Calculations on Hf$_3$Be$_2$C$_4$ [R$\bar{3}$m] with phonons alone in r2SCAN, at 300 K yield an electron λ$_{mfp}$ (300 K, r2SCAN) of 24.3 nm. With phonons alone in r2SCAN, at 300 K, we obtain for MoCoB [Pnma] an electron λ$_{mfp}$ (300 K, r2SCAN) of 9.5 nm. With phonons alone in r2SCAN, at 300 K, we obtain for HfTiB$_4$ [P6/mmm] an electron λ$_{mfp}$ (300 K, r2SCAN) of 37.3 nm. Calculations on La$_4$InS$_3$ [Pm$\bar{3}$m] with phonons alone in r2SCAN, at 300 K yield an electron λ$_{mfp}$ (300 K, r2SCAN) of 18.1 nm.